First-principles data

* Re<sub>6</sub>Se<sub>7</sub>I<sub>4</sub> [#161], Te<sub>I</sub> defect, Wyckoff site 6a, x = 0, y = 0, z = 0.14: hybrid DFT (HSE06) E(0/+) - E<sub>VBM</sub> 0.03 eV, E<sub>CBM</sub> - E(0/+) 2.46 eV, E(−/0) - E<sub>VBM</sub> 0.69 eV, E<sub>CBM</sub> - E(−/0) 1.81 eV
* Ag<sub>2</sub>CdSiSe<sub>2</sub>S<sub>2</sub> [#5], (001) surface, terminated by a half layer of Cd, with Se beneath: DFT (r2SCAN) average surface energy 0.41 J m-2, directionally averaged mean tensile surface stress f 0.0 N/m
* Ga<sub>4</sub>GeSb<sub>2</sub>Te [#121], V<sub>Te</sub> defect: DD-RSH-CAM (remark: further charges may be stable) E(0/2+) - E<sub>VBM</sub> 0.28 eV, E<sub>CBM</sub> - E(0/2+) 0.65 eV, E(2−/0) - E<sub>VBM</sub> 0.86 eV, E<sub>CBM</sub> - E(2−/0) 0.07 eV
* Al<sub>2</sub>MoO<sub>6</sub> [#136], Al<sub>Mo</sub> defect: DD-RSH-CAM E(3−/2−) - E<sub>VBM</sub> 2.01 eV, E<sub>CBM</sub> - E(3−/2−) 1.03 eV
* LaMoO<sub>4</sub> [#63], (100) surface, terminated by a half layer of LaMoO<sub>4</sub>, with LaMoO<sub>4</sub> beneath, from the bulk band edges: r²SCAN+U ionization energy 4.93 eV
* BaTiO<sub>3</sub> [#194], (11-20) surface, terminated by a half layer of O, with O beneath: DFT (r2SCAN) E<sub>surf</sub> 0.91 J m-2
* Y<sub>2</sub>Mn<sub>2</sub>B<sub>2</sub>C [#12], (001) surface, Y-terminated, with B beneath: DFT (r2SCAN) site-projected magnetic moment of the outermost Mn atoms 1.71 Bohr magnetons
* polar orthorhombic HfO<sub>2</sub> [#29], migration of the Mg<sub>Hf</sub>–V<sub>Hf</sub> pair, q=-6: hybrid DFT (HSE06) (remark: The guest and the vacancy have formal charges of one sign, so they may repel, and be kept together only by the definition) migration barrier along [0 0 1] 2.44 eV
* RbSbBrF<sub>3</sub> [#2], V<sub>F</sub> defect, crystallographic site 2i, (x, y, z) = (0.22, 0.26, 0.7): DD-RSH-CAM E(0/+) - E<sub>VBM</sub> 3.67 eV, E<sub>CBM</sub> - E(0/+) 2.82 eV, E(−/0) - E<sub>VBM</sub> 4.09 eV, E<sub>CBM</sub> - E(−/0) 2.40 eV
* ordered Cs<sub>0.4</sub>Rb<sub>0.6</sub>Br [#12], Ba<sub>Rb</sub> defect, Wyckoff position 2a at (0, 0, 0), chemical potentials most favourable to the defect: r²SCAN+rVV10 with HSE06 band edges formation energy ΔE<sub>f</sub> with the Fermi level at the center of the bandgap -1.93 eV
* Sr<sub>2</sub>Bi<sub>2</sub>O<sub>2</sub>Se<sub>3</sub> [#12], F<sub>Se</sub> defect, crystallographic site 4i, (x, y, z) = (0.37, 0, 0.29): r²SCAN with HSE06 band edges (remark: further charges may be stable) E(−/+) - E<sub>VBM</sub> 1.01 eV, E<sub>CBM</sub> - E(−/+) 0.68 eV
* Zn<sub>3</sub>InGaO<sub>6</sub> [#160], (11-20) surface, Zn<sub>3</sub>InGaO<sub>6</sub>-terminated, with Zn<sub>3</sub>InGaO<sub>6</sub> beneath, from the bulk band edges: hybrid DFT (HSE06) E<sub>vac</sub> − E<sub>CBM</sub> 4.05 eV